A-type La2O3, Al(La)-V(O) associate, charge -1, spin 1/2, on the O site with 4 La at a mean 2.39 Å, about Cs symmetry, nucleus: La with 7 O at 2.37 to 2.81 Å, 3.91 Å from the atom with the most spin | PBEsol on HSE06 geometries (remark: hardly checked against measurements for such a metal; the orbital term is left out, and may be large; the isotropic part lacks core polarization) | ¹³⁹La isotropic hyperfine coupling constant -2.76 MHz | anisotropic ¹³⁹La hyperfine coupling constant b (A∥ = a + 2b) 3.05 MHz